First-principles data

- trigonal Pt1 S6 Ti1 Zr1 in No. 156: rVV10 volume per atom 20.7 Å³ per atom
- monoclinic Rb2 Se4 Sn2 Sr1 in No. 12: r2SCAN meta-GGA volume per atom 33.4 Å³ per atom
- orthorhombic Al1 Ir1 Ru1 Zr1 in No. 44: DFT (PBEsol) volume per atom 15.3 Å³ per atom
- tetragonal Mg1 Pb4 Se4 Te1 in No. 87: GFN1-xTB (tight binding) volume per atom 25.3 Å³ per atom
- TiZrNi in I4mm: DFT (PBEsol) volume per atom 16.0 Å³ per atom
- rhombohedral Al1 Cd1 P1 Se1 in No. 160: r2SCAN meta-GGA volume per atom 23.9 Å³ per atom
- tetragonal C1 N1 Ru1 W1 in No. 109: r²SCAN+SOC volume per atom 10.7 Å³ per atom
- Mg2CdHgSe4 in I-4: HISS+SOC volume per atom 27.3 Å³ per atom